Computed values

orthorhombic Sn2OFBr (Cmme, no. 67) (strained +1.8% in shear between [010] and [001]) was studied in DFT (LDA), where its E_strain equals 0.395 meV atom⁻¹ and its tangential stress equals 0.348 GPa.
Within DFT (r2SCAN), tetragonal AgCuTl2S4 (I-42m, no. 121) ((001) biaxial strain, ε = +1.2%) is found to have an E_strain of 0.969 meV atom⁻¹ and an average in-plane normal stress (+ tensile, − compressive) of 0.540 GPa.
rhombohedral MgZn4S4Se (R3m, no. 160) ((0001) biaxial strain, ε = +1%) was studied in PET-OMat-S (machine-learned potential), where its E_strain equals 1.705 meV atom⁻¹ and its average in-plane normal stress (+ tensile, − compressive) equals 1.246 GPa.
stannite Cu2HgSiTe4 (I-42m, no. 121) ((110) biaxial strain, ε = +1%) was studied in PET-MAD-S 1.6+D3(BJ) (machine-learned potential), where its E_strain equals 1.873 meV atom⁻¹ and its average in-plane normal stress (+ tensile, − compressive) equals 1.024 GPa.
Within HISS, trigonal PbSi2CGe2 (P3m1, no. 156) ((11-20) biaxial strain, ε = +1%) is found to have an E_strain of 2.729 meV atom⁻¹ and an average in-plane normal stress (+ tensile, − compressive) of 2.168 GPa.
Within DFT (r2SCAN), KNaTeBr6 (P312) (+1% uniaxial strain along [11-20], other dimensions held) is found to have an E_strain of 0.218 meV atom⁻¹ and a stress along the uniaxial loading direction (positive for tension) of 0.190 GPa.
tetragonal Ti2NiAu (P4mm, no. 99) ((100) plane strained biaxially by +2.4%, remaining dimensions unchanged) was studied in MACE-MPA-0 (machine-learned potential), where its E_strain equals 15.78 meV atom⁻¹ and its average in-plane normal stress (+ tensile, − compressive) equals 6.466 GPa.
tetragonal LaBi2O4Br (P4/mmm, no. 123) (uniaxial strain ε = +1.6% along [100]) was studied in PET-OMAD-S (machine-learned potential), where its E_strain equals 2.134 meV atom⁻¹ and its stress along the uniaxial loading direction (positive for tension) equals 2.062 GPa.
Within PET-OMAD-S (machine-learned potential), hexagonal RbScO2 (P63/mmc, no. 194) (uniaxial strain ε = -1% along [1-100]) is found to have an E_strain of 0.853 meV atom⁻¹ and a stress along the uniaxial loading direction (positive for tension) of -1.924 GPa.
rock salt zirconium mononitride (strained +4.5% in shear between [001] and [110]) was studied in HISS (remark: doubtful), where its E_strain equals 9.295 meV atom⁻¹.
triclinic AlInGa2S4Se2 (P1, no. 1) (ε = +2.4% along [010], all other strain components zero) was studied in DFT (r2SCAN), where its E_strain equals 2.510 meV atom⁻¹ and its stress along the uniaxial loading direction (positive for tension) equals 1.352 GPa.
Within TM, B1 indium(III) nitride (uniaxial strain ε = -0.5% along [111]) is found to have an E_strain of 0.350 meV atom⁻¹ and a stress along the uniaxial loading direction (positive for tension) of -1.490 GPa.
Within optB86b-vdW, rhombohedral BTO (uniaxial strain ε = +2.25% along [11-20]) is found to have an E_strain of 3.003 meV atom⁻¹ and a stress along the uniaxial loading direction (positive for tension) of 3.817 GPa.
Within PET-OMat-S (machine-learned potential), ilmenite-type zinc metagermanate (R-3, no. 148) ((11-20) biaxial strain, ε = -1.5%) is found to have an E_strain of 4.384 meV atom⁻¹ and an average in-plane normal stress (+ tensile, − compressive) of -4.615 GPa.
orthorhombic Mg2Zn2S3Te (Amm2, no. 38) (uniaxial strain ε = -3.6% along [010]) was studied in MACE-MPA-0 (machine-learned potential), where its E_strain equals 6.085 meV atom⁻¹ and its stress along the uniaxial loading direction (positive for tension) equals -2.316 GPa.
trigonal HfSiC2 (P3m1, no. 156) (uniaxial strain ε = -1% along [0001]) was studied in DFT (r2SCAN), where its E_strain equals 0.746 meV atom⁻¹ and its stress along the uniaxial loading direction (positive for tension) equals -1.751 GPa.
rhombohedral Ca4N2ClI (R-3m, no. 166) ((11-20) biaxial strain, ε = +2.4%) was studied in r2SCAN+D4, where its E_strain equals 9.187 meV atom⁻¹ and its average in-plane normal stress (+ tensile, − compressive) equals 2.849 GPa.
tetragonal CuBiOTe (P4/nmm, no. 129) (ε = +1.5% along [100], all other strain components zero) was studied in HSEsol+SOC, where its E_strain equals 1.875 meV atom⁻¹ and its stress along the uniaxial loading direction (positive for tension) equals 2.064 GPa.
tetrataenite (NiFe) (strained +1.2% in shear between [001] and [100]) was studied in MACE-MPA-0 (machine-learned potential), where its E_strain equals 0.588 meV atom⁻¹ and its tangential stress equals 1.379 GPa.
Within PET-OMAD-S+D3(BJ) (machine-learned potential), tetragonal Cs2SeI4 (I4/mmm, no. 139) ((001) biaxial strain, ε = +3%) is found to have an E_strain of 4.136 meV atom⁻¹ and an average in-plane normal stress (+ tensile, − compressive) of 0.443 GPa.
Within DFT (r2SCAN), tetragonal CsRb2ReO4 (I-4, no. 82) ((001) biaxial strain, ε = +1.6%) is found to have an E_strain of 1.827 meV atom⁻¹ and an average in-plane normal stress (+ tensile, − compressive) of 0.825 GPa.
monoclinic W4SeTe7 (Cm, no. 8) (ε = +1.6% along [001], all other strain components zero) was studied in r2SCAN+rVV10, where its E_strain equals 2.813 meV atom⁻¹ and its stress along the uniaxial loading direction (positive for tension) equals 2.208 GPa.
sinoite (disilicon dinitride oxide) ((010) biaxial strain, ε = -4.5%) was studied in DFT (r2SCAN), where its E_strain equals 51.56 meV atom⁻¹ and its average in-plane normal stress (+ tensile, − compressive) equals -15.67 GPa.
Within MACE-MPA-0 (machine-learned potential), cesium silver bismuth chloride double perovskite ((001) biaxial strain, ε = -0.8%) is found to have an E_strain of 0.408 meV atom⁻¹ and an average in-plane normal stress (+ tensile, − compressive) of -0.260 GPa.